Computed values

Crystal; Symmetry; Case; Functional; Remark; Result
Rb2MgMnF6; Fm-3m; Ca substituting for Mg, 1 in 4; r²SCAN+rVV10; -; "total magnetization of the cell 20 Bohr magnetons; maximum spin magnetic moment on a single atom 4.446 Bohr magnetons"
TiBiAl2O6; R3; neutral Ti vacancy, 40-atom cell; BEEF-vdW; -; "total magnetization of the cell 0.001 Bohr magnetons; maximum spin magnetic moment on a single atom 0.000 Bohr magnetons"
monoclinic Cr1 Cu1 Ge1 S4; C2/m, No. 12; neutral Ge vacancy, simulation box of 28 atoms; PBEsol+U; doubtful: the moment doesn't fit the electron count, so bands are partly filled on this k-mesh; "total magnetization of the cell 1.1 Bohr magnetons; maximum spin magnetic moment on a single atom 3.065 Bohr magnetons"
rhombohedral N3 Na1; R3̄m, No. 166; C replacing N (4-fold site), 1 out of 39; GGA-PBEsol; -; "total magnetization of the cell 1 Bohr magnetons; maximum spin magnetic moment on a single atom 0.247 Bohr magnetons"
cinnabar-type HgO; -; Co replacing Hg, with 16.7% cobalt; PBEsol+SOC; -; "total magnetization of the cell 3.025 Bohr magnetons; maximum spin magnetic moment on a single atom 2.497 Bohr magnetons; magnitude of the largest atomic orbital magnetic moment 0.129 Bohr magnetons"
orthorhombic Br1 I2 Na3; Immm, No. 71; neutral Na vacancy (site 2 of 2), simulation box of 30 atoms; HSE; doubtful; total magnetization of the cell 1 Bohr magnetons
MgCd2SSe2; Cm; Bi substituting for Se (site 4 of 4), 1 in 12; TASK; -; "total magnetization of the cell 0.988 Bohr magnetons; maximum spin magnetic moment on a single atom 0.341 Bohr magnetons"
rhombohedral Bi1 Cs1 Na2; R3̄m, No. 166; neutral Na vacancy, simulation box of 32 atoms; Hartree-Fock; doubtful; "total magnetization of the cell 0.000 Bohr magnetons; maximum spin magnetic moment on a single atom 0.150 Bohr magnetons"
ScZnCrO4; Imma; neutral Zn-on-Cr antisite, 28-atom cell; r²SCAN+rVV10; doubtful: the moment doesn't fit the electron count, so bands are partly filled on this k-mesh; "total magnetization of the cell 2.398 Bohr magnetons; maximum spin magnetic moment on a single atom 2.519 Bohr magnetons"
monoclinic O7 P2 V1; P2₁, No. 4; Cr replacing vanadium, 1 out of 4; r²SCAN+rVV10; -; "total magnetization of the cell 5 Bohr magnetons; maximum spin magnetic moment on a single atom 2.468 Bohr magnetons"
RbLiZnSe2; I-4m2; As substituting for Se, 1 in 18; GGA-PBEsol; -; "total magnetization of the cell 1 Bohr magnetons; maximum spin magnetic moment on a single atom 0.358 Bohr magnetons"
I2 Zr1; -; neutral I vacancy (site 2 of 2) in a sheet, simulation box of 36 atoms; GGA-PBEsol; -; "total magnetization of the cell 1 Bohr magnetons; maximum spin magnetic moment on a single atom 0.136 Bohr magnetons"
monoclinic Cd3 O8 Sn2 Zn1; Pm, No. 6; neutral Sn vacancy (site 2 of 2), simulation box of 28 atoms; vdW-DF2; -; "total magnetization of the cell 4 Bohr magnetons; maximum spin magnetic moment on a single atom 0.614 Bohr magnetons"
8H-SiC; -; In replacing Si (site 3 of 4), with 12.5% indium; r²SCAN; doubtful; "total magnetization of the cell 0.235 Bohr magnetons; maximum spin magnetic moment on a single atom 0.155 Bohr magnetons"
hexagonal diamond Si; P6₃/mmc, No. 194; substitutional Cd dopant, 1 out of 48; TASK; doubtful: the moment doesn't fit the electron count, so bands are partly filled on this k-mesh; "total magnetization of the cell 1.302 Bohr magnetons; maximum spin magnetic moment on a single atom 0.087 Bohr magnetons"
trigonal O6 Os1 Ru1 Sr1; P312, No. 149; N replacing O, with 16.7% nitrogen; HSE; -; "total magnetization of the cell 1 Bohr magnetons; maximum spin magnetic moment on a single atom 1.156 Bohr magnetons"
wolframite InTaO₄; P2/c, No. 13; Ni replacing In, 1 out of 4; optB88-vdW; -; "total magnetization of the cell 1 Bohr magnetons; maximum spin magnetic moment on a single atom 0.846 Bohr magnetons"
orthorhombic Pb3 S4 Sr1; Cmmm, No. 65; Sb replacing S (next to 5 Pb and 1 Sr), 1 out of 16; HSE12s; doubtful; "total magnetization of the cell 0.500 Bohr magnetons; maximum spin magnetic moment on a single atom 0.200 Bohr magnetons"
trigonal As6 Bi1 K3 Se12; P3̄, No. 147; neutral As vacancy, simulation box of 44 atoms; r²SCAN+D3(BJ); -; "total magnetization of the cell 1 Bohr magnetons; maximum spin magnetic moment on a single atom 0.271 Bohr magnetons"
rhombohedral Cs1 F6 I1; R3̄, No. 148; O replacing F, 1 out of 18; r²SCAN; -; "total magnetization of the cell 1 Bohr magnetons; maximum spin magnetic moment on a single atom 0.230 Bohr magnetons"
double perovskite Ba₂MoNiO₆; -; neutral Mo antisite on the Ni site, simulation box of 40 atoms; r²SCAN; not the ground state; "total magnetization of the cell 8 Bohr magnetons; maximum spin magnetic moment on a single atom 1.706 Bohr magnetons"
monoclinic I1 S1 Sb1; C2/m, No. 12; Te replacing I, 1 out of 12; r²SCAN+rVV10; -; "total magnetization of the cell 1 Bohr magnetons; maximum spin magnetic moment on a single atom 0.493 Bohr magnetons"
TiCu3O4; Cm; Ni substituting for Cu (3-fold site), 1 in 9; HSE; -; "total magnetization of the cell 2 Bohr magnetons; maximum spin magnetic moment on a single atom 1.943 Bohr magnetons"
3R beta-CuCNS; R3m, No. 160; Ti replacing Cu, 1 out of 16; r²SCAN+D3(BJ)-ATM; -; "total magnetization of the cell 3 Bohr magnetons; maximum spin magnetic moment on a single atom 1.415 Bohr magnetons"